TaCrB2 (Amm2) by r²SCAN -> net moment 0.00 μB per atom
Ni2SiO4 (nickel orthosilicate) (Fd-3m), temperature: 300 by Boltzmann equation in PET-OMat, on a structure that the potential relaxed and DFT didn't (remark: without scattering by spins) -> lattice thermal conductivity along b at 300 K by the Boltzmann equation in a learned potential 24.73 W/(m K), lattice thermal conductivity along c at 300 K by the Boltzmann equation in a learned potential 24.73 W/(m K)
Zn2AuInTe4 (I-42m) by r²SCAN+rVV10 -> volume 30.4 Å³ per atom
MgTiVO4 (P4122) by r²SCAN+U -> density 4.08 g/cm³, energy above competing phases -5 meV/atom
Cu3In2CmO6 (C2/m), temperature: 300, grain: 50, mass of: Cm, mass: 175.0 by Boltzmann equation in the hybrid HSE06, with Cm's mass set to 175 -> mean width of the phonons, as a share of their frequency, at 300 K by the Boltzmann equation in HSE06, with one element's mass changed 2.13 %, share of the lattice thermal conductivity that is tunnelling between modes at 300 K by the Boltzmann equation in HSE06, with one element's mass changed 3.28 %, share of the heat-carrying phonons' scattering that is by four-phonon collisions at 300 K by the Boltzmann equation in HSE06, with one element's mass changed 9.1 %, free path beyond which half of the heat is carried at 300 K by the Boltzmann equation in HSE06, with one element's mass changed 58.1 nm
Ca11Bi2O11 (I4/mmm) by r²SCAN, from the optical spectrum -> plasma energy of the free electrons 4.20 eV
YPtRh2O6 (Cmmm) by r²SCAN (remark: the magnetic order is undecided) -> net moment 0.06 μB per atom
Ba2AuP(101) surface (I41/amd) by r²SCAN+rVV10 -> surface energy 0.49 J/m²
CsK2P (Fm-3m) by r²SCAN+rVV10 -> net moment 0.00 μB per atom
D1a WNi4 by r²SCAN -> density 12.24 g/cm³, energy above competing phases -7 meV/atom, cohesive energy 5.38 eV/atom, states at Fermi level 0.87 per eV per atom
BeIn2S4 (Fd-3m) by r²SCAN+rVV10 -> density 4.43 g/cm³, energy above competing phases 76 meV/atom, cohesive energy 3.90 eV/atom
Mo2P (dimolybdenum phosphide) (P21/m), (10-1) surface by r²SCAN -> surface energy 2.41 J/m²
Dy2Zn17 (R-3m) by r²SCAN -> resistivity at 300 K 17.0 μΩ cm
SrNi7Al6O18 (P-1), temperature: 300 by r²SCAN+U (remark: without scattering by spins) -> lattice thermal conductivity in its best direction at 300 K by the Boltzmann equation in r2SCAN+U 5.32 W/(m K), mean lattice thermal conductivity with one isotope of each element at 300 K by the Boltzmann equation in r2SCAN+U 4.50 W/(m K), lattice thermal conductivity along a at 300 K by the Boltzmann equation in r2SCAN+U 4.94 W/(m K), lattice thermal conductivity along b at 300 K by the Boltzmann equation in r2SCAN+U 4.45 W/(m K), lattice thermal conductivity along c at 300 K by the Boltzmann equation in r2SCAN+U 4.26 W/(m K)
ZnAlSbTe (R3m) by HSE -> calculated band gap 2.01 eV
SrSnTeO6(0001) surface (P312) by r²SCAN -> surface energy 0.90 J/m²
Dy3PbB (Pm-3m) by GGA-PBEsol (remark: 4f levels left out) -> calculated band gap 0.00 eV
Rb2HgZn2GeTe6(100) surface (P21) by r²SCAN+rVV10 -> ionization potential 4.21 eV
Mn2FeN3 (I4/mmm) by r²SCAN -> largest atomic moment 3.38 μB, magnetisation 0.00 T, size of the spin polarisation at Fermi level 0.00 %, lead of parallel spins over the best other order -68 meV per magnetic atom
Ca2Mg6SnP6 (R-3) by r²SCAN -> density 2.71 g/cm³, energy above competing phases 51 meV/atom, cohesive energy 3.44 eV/atom
HfTa8Pt8AuAl9 (P31m) by r²SCAN -> calculated band gap 0.90 eV
Ge24Se5 (Imm2), temperature: 300 by Boltzmann equation in r²SCAN -> mean width of the phonons, as a share of their frequency, at 300 K by the Boltzmann equation in r2SCAN 1.05 %, share of the lattice thermal conductivity that is tunnelling between modes at 300 K by the Boltzmann equation in r2SCAN 4.57 %
NbMoO4 (P2/c) by r²SCAN+DMFT at 600 K with no U on the anions -> photon energy at which an insulator's absorption reaches 5 per μm by DMFT 1.3 eV, solar absorptance of a 200 nm film by DMFT 67 %, absorption coefficient at 633 nm by DMFT 9.8 per μm, reflectance at 633 nm by DMFT 24 %
ScHf2TiN4 (Cmmm) by GGA-PBEsol -> shear modulus 184 GPa, Young's modulus 449 GPa